First-principles data

* La2Ag2GeSi (P3m1): HSE06 hybrid DFT theoretical energy band gap 0.00 eV
* AgGaSnS<sub>4</sub> (I-4): r²SCAN+rVV10 energy above the ground-state hull 37 meV per atom, crystal binding energy relative to isolated atoms 3.68 eV/atom, ρ<sub>calc</sub> 4.26 g cm⁻³, ΔE<sub>f</sub> with SOC -0.539 eV/atom
* K<sub>4</sub>PoSe (P4/mmm): r2SCAN meta-GGA r2SCAN-calculated gap in the absence of spin-orbit effects 2.07 eV
* NiPt<sub>3</sub>Ag<sub>2</sub> (P-3m1): r2SCAN meta-GGA atomic volume 15.2 Å^3/atom
* Na<sub>2</sub>LiAlP<sub>2</sub> (Cmce): r2SCAN meta-GGA main component V<sub>zz</sub> of the EFG tensor at Li -0.014 ×10²¹ V/m², asymmetry parameter of the electric field gradient at Li 0.69, magnitude of C<sub>Q</sub>(Li) 0.013 MHz, frequency of the uppermost Li NQR line 0.007 MHz, main component V<sub>zz</sub> of the EFG tensor at Al 0.19 ×10²¹ V/m², asymmetry parameter of the electric field gradient at Al 0.36
* Zr<sub>3</sub>Ga<sub>4</sub> (Cmcm): r2SCAN meta-GGA Zr 4d partial density of states at the Fermi level per eV per Zr atom 0.86, Ga 4s partial density of states at the Fermi level per eV per Ga atom 0.016, Ga 4p partial density of states at the Fermi level per eV per Ga atom 0.16
* La<sub>2</sub>Pd<sub>2</sub>Ag<sub>3</sub> (C2/m): r2SCAN meta-GGA D(E<sub>F</sub>) 0.41 per eV per atom
* Mg<sub>4</sub>P<sub>6</sub>N<sub>12</sub>Te (I-43m): r2SCAN meta-GGA main component V<sub>zz</sub> of the EFG tensor at Mg 0.41 ×10²¹ V/m², asymmetry parameter of the electric field gradient at Mg 0.00, magnitude of C<sub>Q</sub>(Mg) 1.95 MHz, frequency of the uppermost Mg NQR line 0.585 MHz, main component V<sub>zz</sub> of the EFG tensor at P -0.85 ×10²¹ V/m², asymmetry parameter of the electric field gradient at P 0.00